Calculated properties

CCSD(T)//PBE0-D3(BJ) run on gas-phase reaction [InH2F]2 → 2 InH2F (remark: not checked against measurements) finished: dissociation enthalpy at 298 K = 195.8 kJ/mol